First-principles data

r²SCAN predicts that CrWFe10 (space group Cm) has a DOS within ~0.4 eV of E_F of 1.250 states/eV per atom.
LAK gives Al3B3N4As2 (space group P3m1, no. 156) (remark: doubtful: the average over energy may be far from the value at the Fermi level itself, and can even change the other way) a DOS within ~0.4 eV of E_F of 0.092 states/eV per atom.
GGA-PBEsol gives VTe (space group Cmcm, no. 63) (on the lattice of VSe) a DOS within ~0.4 eV of E_F of 0.876 states/eV per atom and a maximum atom-resolved spin moment of 1.403 μB.
HSE06+D3(BJ) gives ScGa2Sb3As6 (space group P3m1, no. 156) a DOS within ~0.4 eV of E_F of 0.270 states/eV per atom.
DFT-LDA predicts that C16H8Br8GaS4Se8 (space group C2/c) has a DOS within ~0.4 eV of E_F of 0.072 states/eV per atom.
PBEsol+SOC predicts that YbFe2Ge2 (space group I4/mmm, no. 139) (spins alternating (001) planes) (remark: doubtful) has a DOS within ~0.4 eV of E_F of 0.832 states/eV per atom.
r²SCAN gives InGaAlSb3 (space group P1, no. 1) (P1 order) (remark: doubtful: the cells may differ in a second way, such as a distortion that only some of them made, so their differences needn't come from the stated change) a DOS within ~0.4 eV of E_F of 0.429 states/eV per atom.
r2SCAN+D3(BJ) predicts that NbW3S2Se6 (space group P-6m2) has a DOS within ~0.4 eV of E_F of 0.191 states/eV per atom.
r²SCAN predicts that Sc7Pd2Te2 (space group Imm2, no. 44) (on the lattice of Sc7Ni2Te2) has a DOS within ~0.4 eV of E_F of 0.835 states/eV per atom.
HSE gives Fe6In2SnPb3 (space group Imm2, no. 44) (at 6 GPa) (remark: not the ground state) a DOS within ~0.4 eV of E_F of 0.327 states/eV per atom, a spin polarisation near the Fermi level of -8.16 % and a maximum atom-resolved spin moment of 2.897 μB.
GGA-PBEsol predicts that TiRhCoCd (space group I-4m2, no. 119) (on the lattice of TiRhCoIn) has a DOS within ~0.4 eV of E_F of 0.498 states/eV per atom.
r²SCAN predicts that Mg3Cu2Zn2P4 (space group P-3m1) (-2.4% uniaxial strain along [11-20]) has a DOS within ~0.4 eV of E_F of 0.057 states/eV per atom, a strain-induced change in total energy of 4.065 meV per atom and a stress along the uniaxial loading direction (positive for tension) of -3.329 GPa.